{"compound": "HfZnGa2", "space_group": "No. 123", "method": "phonons alone in r²SCAN, at 300 K", "r2SCAN electron mean free path at room temperature [nm]": 16.5}
{"compound": "Mg2Rh2B", "space_group": "No. 71", "method": "phonons alone in r²SCAN, at 300 K", "r2SCAN electron mean free path at room temperature [nm]": 27.0}
{"compound": "TiV3B4", "space_group": "No. 25", "method": "phonons alone in r²SCAN, at 300 K", "r2SCAN electron mean free path at room temperature [nm]": 11.5}
{"compound": "Sc3Al8Ge", "space_group": "No. 47", "method": "phonons alone in r²SCAN, at 300 K", "r2SCAN electron mean free path at room temperature [nm]": 13.5}
{"compound": "DyGaSb2", "space_group": "C2221", "method": "phonons alone in r²SCAN, at 300 K", "r2SCAN electron mean free path at room temperature [nm]": 12.1}
{"compound": "Sc3O4", "space_group": "No. 221", "method": "phonons alone in r²SCAN, at 300 K", "r2SCAN electron mean free path at room temperature [nm]": 10.4}
{"compound": "Tb4ZrAl15", "space_group": "No. 166", "method": "phonons alone in r²SCAN, at 300 K", "r2SCAN electron mean free path at room temperature [nm]": 11.9}
{"compound": "hafnium nitride", "space_group": "No. 194", "method": "phonons alone in r²SCAN, at 300 K", "r2SCAN electron mean free path at room temperature [nm]": 15.6}
{"compound": "Y4PtAu3Sn4", "space_group": "No. 215", "method": "phonons alone in r²SCAN, at 300 K", "r2SCAN electron mean free path at room temperature [nm]": 14.1}
{"compound": "Pr2NiAs2", "space_group": "P63/mmc", "method": "phonons alone in r²SCAN, at 300 K", "r2SCAN electron mean free path at room temperature [nm]": 8.3}
{"compound": "SmMg3Bi", "space_group": "No. 129", "method": "phonons alone in r²SCAN, at 300 K", "r2SCAN electron mean free path at room temperature [nm]": 7.6}
{"compound": "Pt2WO4", "space_group": "C2/c", "method": "phonons alone in r²SCAN, at 300 K", "r2SCAN electron mean free path at room temperature [nm]": 29.4}
{"compound": "PtSc6N4", "space_group": "No. 139", "method": "phonons alone in r²SCAN, at 300 K", "r2SCAN electron mean free path at room temperature [nm]": 7.7}
{"compound": "Ni3PdSi4", "space_group": "No. 6", "method": "phonons alone in r²SCAN, at 300 K", "r2SCAN electron mean free path at room temperature [nm]": 11.5}
{"compound": "tetragonal pentamolybdenum trisilicide", "method": "phonons alone in r²SCAN, at 300 K", "r2SCAN electron mean free path at room temperature [nm]": 4.0}
{"compound": "Sc2PS", "space_group": "P4/mmm", "method": "phonons alone in r²SCAN, at 300 K", "r2SCAN electron mean free path at room temperature [nm]": 9.0}